LAK on r2SCAN geometries predicts that a Ga atom (bonded to 4 O at 1.81 to 1.93 Å) in amorphous InGaZnO4 (cooled at 270 K/ps) (defect-free, quenched sample 6) (remark: such values missed their lab check; a learned potential made the glass) has a gallium-71 quadrupolar coupling C_Q of 17.5 MHz.